DFT results

## a-HfO₂ (F coverage: 6.7 nm⁻²), reaction [C4H9S]* + Ru(tmm)(CO)3 → [C4H9S]Ru(tmm)(CO)2* + CO (Ru(tmm)(CO)3 = tricarbonyl(trimethylenemethane)ruthenium) at a full inhibitor layer of butanethiol (bound by BuSH + F* → C4H9S* + HF; 4.2 per nm²), 1.19 nm² cell
optB88-vdW//r2SCAN+rVV10 results
remark: not checked against measurements; an unconfirmed saddle; one patch of a glass that a learned potential made; the slab has a lower form
apparent activation energy relative to the separated reactants: 1.35 eV
energy barrier with respect to the adsorbed state: 2.23 eV